First-principles data

1. Ba₂CdSe₂F₂ (No. 115): PBEsol harmonic mean of the directional hole effective masses 0.762 m_e, G_Hill 24.84 GPa, E_Hill 63.94 GPa, elastic stiffness c11 93.77 GPa, elastic stiffness c12 25.60 GPa
2. HfTiPtS₆ (No. 8): rVV10 harmonic mean of the directional hole effective masses 0.938 m_e
3. Sb₂SO₆ (No. 68): TASK harmonic mean of the directional hole effective masses 1.095 m_e, median optical transition energy E_med 7.545 eV
4. Mo2VReTe8 (Imm2): rev-vdW-DF2 (remark: doubtful: two programs disagree under rev-vdW-DF2) harmonic mean of the directional hole effective masses 2.014 m_e